1. MnSnF₄ (space group I4₁md, No. 109): a study of an altermagnet's splitting in HSE06 (with PBE+U's k-mesh correction) mean altermagnetic spin-splitting energy calculated with the HSE06 hybrid functional 0.068 eV
2. titanium trichloride (TiCl₃) (space group Fddd, No. 70): a study of an altermagnet's splitting in HSE06 (with r2SCAN+U+rVV10's k-mesh correction) mean altermagnetic spin-splitting energy calculated with the HSE06 hybrid functional 0.027 eV
3. VF4 (space group P21/c): a study of an altermagnet's splitting in HSE06 (with r2SCAN's k-mesh correction) mean altermagnetic spin-splitting energy calculated with the HSE06 hybrid functional 0.012 eV
4. FeClF (space group P2₁, No. 4): a study of an altermagnet's splitting in HSE06 (with r2SCAN+U's k-mesh correction) (remark: from a coarse k-mesh) mean altermagnetic spin-splitting energy calculated with the HSE06 hybrid functional 0.020 eV
5. FeCr₂Cl₆ (space group Pnnm, No. 58): a test of r2SCAN+U's magnetic order (no splitting calculated) mean altermagnetic spin-splitting energy calculated with the HSE06 hybrid functional 0.000 eV
6. KCoO₂ (space group P4₁2₁2, No. 92): a study of an altermagnet's splitting in HSE06 (with r2SCAN+U's k-mesh correction) (remark: from a coarse k-mesh) mean altermagnetic spin-splitting energy calculated with the HSE06 hybrid functional 0.044 eV
7. Cu₃(OH)₂F₄ (space group P2₁/c, No. 14): a study of an altermagnet's splitting in HSE06 (with r2SCAN's k-mesh correction) (remark: from a coarse k-mesh) mean altermagnetic spin-splitting energy calculated with the HSE06 hybrid functional 0.058 eV
8. AgCuMnTe₂ (space group Cc, No. 9): a study of an altermagnet's splitting in HSE06 (with r2SCAN's k-mesh correction) (remark: from a coarse k-mesh) mean altermagnetic spin-splitting energy calculated with the HSE06 hybrid functional 0.064 eV